First-principles data

crystal	case	functional	remark	metastable transition level ε(-1/-2) measured from the VBM [eV]
baddeleyite-type HfO2	aluminum–barium defect pair (Al_Hf–Ba_Hf)	r2SCAN meta-GGA	the host may rearrange around Al_Hf–Ba_Hf(-1)	1.38